Calculated properties

When vacancy-assisted Mn migration in MoC (molybdenum carbide) (P-6m2) (on Mo's site, paired with a vacancy of Mo) is calculated with r²SCAN (remark: not checked against measurements; activation energies built on it missed their lab check), the migration barrier (within the (001) plane) is 2.78 eV, the upper bound on the migration barrier (in all three dimensions) is 3.32 eV and the top of the highest hop in which the guest moves (above the lowest guest-vacancy pair) is 2.04 eV.
When Ta_i migration in Ti2CN (I41/amd) (an ordered alloy) is calculated with RPBE on r2SCAN geometries (remark: not checked against measurements), the migration barrier (along [100]) is 1.94 eV, the upper bound on the migration barrier (in all three dimensions) is 2.71 eV and the solution energy at the highest saddle (against bulk Ta) is 10.44 eV.
When vacancy-assisted Pd migration in intermetallic RhAl (Pm-3m) (on Rh's site, paired with a vacancy of Rh) is calculated with r²SCAN (remark: not checked against measurements; an upper bound; activation energies built on it missed their lab check), the migration barrier (in all three dimensions) is 3.57 eV and the top of the highest hop in which the guest moves (above the lowest guest-vacancy pair) is 2.81 eV.
When vacancy-assisted Os migration in HfC (hafnium carbide) (Fm-3m) (on Hf's site, paired with a vacancy of Hf) is calculated with RPBE on r2SCAN geometries (remark: not checked against measurements; a lower path may be missing; activation energies built on it missed their lab check), the migration barrier (in all three dimensions) is 5.18 eV and the top of the highest hop in which the guest moves (above the lowest guest-vacancy pair) is 5.06 eV.
When Ti_i migration in RhSi (rhodium silicide) (Pnma) (axes b < a < c) is calculated with optB86b-vdW on r2SCAN geometries (remark: not checked against measurements), the migration barrier (along [010]) is 0.37 eV, the migration barrier (within the (100) plane) is 0.74 eV, the migration barrier (in all three dimensions) is 1.12 eV and the solution energy at the highest saddle (against bulk Ti) is 2.89 eV.
When vacancy-assisted Ir migration in Os (P63/mmc) (on Os's site, paired with a vacancy of Os) is calculated with RPBE on r2SCAN geometries (remark: not checked against measurements), the migration barrier (within the (001) plane) is 3.02 eV, the upper bound on the migration barrier (in all three dimensions) is 3.20 eV, the top of the highest hop in which the guest moves (above the lowest guest-vacancy pair) is 2.80 eV and the solute-vacancy binding energy (positive if they attract) is 0.18 eV.
We ran PBEsol on r2SCAN geometries on vacancy-assisted Rh migration in MoN (molybdenum nitride) (Pnma) (on Mo's site, paired with a vacancy of Mo, axes b < c < a) (remark: not checked against measurements; the perfect host can distort, which makes this less sure; activation energies built on it missed their lab check) and found that its migration barrier (along [010]) is 3.05 eV, its upper bound on the migration barrier (within the (100) plane) is 3.29 eV, its upper bound on the migration barrier (in all three dimensions) is 3.29 eV and its top of the highest hop in which the guest moves (above the lowest guest-vacancy pair) is 1.75 eV.
When diffusion of the O self-interstitial along the (110) twin boundary in monoclinic HfO2 (charge -2) is calculated with r²SCAN (remark: this method missed its lab check; no finite-size charge correction), the migration barrier (along [001]) is 0.48 eV, the migration barrier (in the plane, perpendicular to [001]) is 0.92 eV and the migration barrier in the easiest direction minus the bulk's is 0.26 eV.
We ran PBEsol on Hf_i migration in theta-Al2O3 (C2/m) (path: the lowest for long-range travel along one line, charge +2) (remark: depends on the cell's size; not checked against measurements) and found that its migration barrier is 2.43 eV.
We ran PBEsol on r2SCAN geometries on Nb_i migration in Pd2Si (palladium silicide) (P-62m) (remark: not checked against measurements; a lower, disordered structure isn't counted) and found that its migration barrier (along [001]) is 2.52 eV, its migration barrier (in all three dimensions) is 3.44 eV and its solution energy at the highest saddle (against bulk Nb) is 4.02 eV.
We ran optB86b-vdW on r2SCAN geometries on vacancy-assisted In migration in Ta2C (tantalum carbide) (P-3m1) (on Ta's site, paired with a vacancy of Ta) (remark: not checked against measurements; activation energies built on it missed their lab check) and found that its migration barrier (within the (001) plane) is 3.89 eV, its upper bound on the migration barrier (in all three dimensions) is 6.18 eV and its top of the highest hop in which the guest moves (above the lowest guest-vacancy pair) is 1.90 eV.
When vacancy-assisted vanadium migration in intermetallic Ni2Al3 (P-3m1) (on Al's site, paired with a vacancy of Al) is calculated with r²SCAN (remark: not checked against measurements; an upper bound; activation energies built on it missed their lab check), the migration barrier (within the (001) plane) is 0.76 eV, the upper bound on the migration barrier (in all three dimensions) is 1.02 eV and the top of the highest hop in which the guest moves (above the lowest guest-vacancy pair) is 0.51 eV.